Simulation summary

1. aqueous cleavage of the Si-O bond of Si(CH3)3-OSiH3 (a cluster model of a low-k organosilicate) by HF with acetic acid, direct reaction with 1 M pre-associated etchant without forming an adduct, 3 extra explicit solvent waters: LC-ωPBE-D3(BJ)/SMD//B3LYP-D4 (remark: this method missed its lab check) Gibbs energy of the reactant complex relative to the separated reactants (25 °C) 20.1 kJ/mol
2. amorphous ternary oxide containing indium and gallium in a mole ratio of 1 to 1, In atom (with a share of the trapped electrons; neighbours O at 2.07, 2.14, 2.15 and 2.61 Å; nearest metal Ga at 2.65 Å; 1.69 Å from the defect) at an O vacancy with one H 3.2 Å away (charge -1; as H on metal; the missing O was bonded to 1 In and 2 Ga; the metals nearest to the vacant site are In at 1.7 Å, Ga at 1.7 Å, Ga at 2.2 Å, Ga at 2.6 Å and Ga at 3.5 Å): r²SCAN (remark: such values missed their lab check, which had only other elements; a learned potential made the glass; metals trap two of the electrons, and in HSE06 such forms are almost never as stable as charge +1; includes a lasting rearrangement of the glass) quadrupole coupling C_Q of ¹¹⁵In -230 MHz, field-gradient asymmetry η 0.36
3. c-Si (Fd-3m) containing 1.5×10²¹ Cd atoms per cm³ on lattice sites (3.12 at.%), neutral dopants on a regular lattice, r2SCAN cell of the dopant-free crystal, SOC off: r²SCAN (remark: not checked against measurements; its carriers are neither clearly free nor bound) shift of the conduction band edge on doping (aligned at the host's cores) 0.170 eV, spectral weight kept by the conduction band edge 94 %, share of the conduction band edge on Cd 3.3 %
4. amorphous In-Zn oxide (In:Zn = 2:1), In atom (with a share of the trapped electrons; neighbours O at 2.06, 2.13, 2.19 and 2.28 Å; nearest metal In at 2.78 Å; 1.75 Å from the defect) at an O vacancy holding one H (charge -1; as H on metal; the missing O was bonded to 3 In; nearest metals In at 1.7 Å, In at 1.9 Å, In at 2.2 Å, In at 3.3 Å and In at 3.7 Å): r²SCAN (remark: such values missed their lab check, which had only other elements; a learned potential made the glass; it may ionize in a larger cell; metals trap two of the electrons, and in HSE06 such forms are almost never as stable as charge +1; the sign means little, as η is near 1) quadrupole coupling C_Q of ¹¹⁵In -132 MHz, field-gradient asymmetry η 0.86
5. hydroxylated α-Al₂O₃(0001) slab carrying 15.3 bridging OH groups per square nanometer of surface, C atom (bonded to 3 H and N; one of 2 alike) of intact adsorbed AlH3(NEtMe2), at a coverage of 0.73/nm²: PBEsol ΔSCF on r2SCAN+rVV10 geometries (remark: its lab check passed, but had no case like this) core-level C 1s binding energy (from the vacuum level of the adsorbate-free surface, calibrated to one measured line) 290.73 eV
6. beta-Si3N4 (space group P63/m), Cd on Si's site, charge -1, spin 1/2, about Cs symmetry, nucleus: N with 3 Si at 1.74 to 1.77 Å, 2.87 Å from the atom with the most spin, mean of 2 alike: HSE net p spin on the atom (in its PAW sphere) 0.047 electrons
7. α-cristobalite SiO2(101) with 4.9 single silanols per nm², band of the Si-O stretch of OH bonded to Hf and Si (one mode per cell) at the reacting site after the step O-HfCl3* + iPrOH → O-HfCl2(OiPr)* + HCl (earlier: HfCl4 binds at O-H and loses Cl as HCl), 1.6 nm² cell: GGA-PBEsol (remark: such values missed their lab check in r2SCAN+rVV10; another conformer than in r2SCAN+rVV10; the product may have lower forms) harmonic wavenumber 818 cm-1
8. reactant complex of the gas-phase reaction Hf(N(CH3)2)3Cp + Si(NH2)4 → Hf(N(CH3)2)2(NH2)Cp + Si(NH2)3(N(CH3)2), singlet; second reactant: a molecular model of an amino group; surface modeled: silicon nitride: PBE0-D3(BJ)//ωB97X-D3(BJ) (remark: not checked against measurements) enthalpy at 298 K relative to the separated reactants -29.3 kJ/mol